Task: estimate the r²SCAN+rVV10 + transition-state theory with a kT/h prefactor result for a Ge dangling bond with mixed back-bonding (two Si, one Ge) near SiO2-covered relaxed Si0.5Ge0.5(001) (0.5 Å into the Si0.5Ge0.5 from interface 2, total charge 0, reaction: Ge• + NH3 → Ge-NH2 + H) (remark: one path at one site in one model; the bonds that change differ from those named; the released atom ends up bonded, not free; not checked against measurements).
Answer: base-10 logarithm of the reverse rate constant (s⁻¹) including zero-point energy at 125 °C 9.1 and base-10 logarithm of the reverse rate constant (s⁻¹) including zero-point energy at 400 °C 10.9

Q: What does HSE06 + transition-state theory with a kT/h prefactor give for an O vacancy near the interface of SiO2 on Si0.75Ge0.25(110) strained to Si (0.1 Å into the Si0.75Ge0.25 from interface 1, total charge +1, reaction: Si-H-Si → Si-Si + H on a nearby anion) (remark: one path at one site in one model; the products have a lower arrangement; not checked against measurements)?
A: The base-10 logarithm of the reverse rate constant (s⁻¹) including zero-point energy at 125 °C is -5.2 and the base-10 logarithm of the reverse rate constant (s⁻¹) including zero-point energy at 400 °C is 2.4.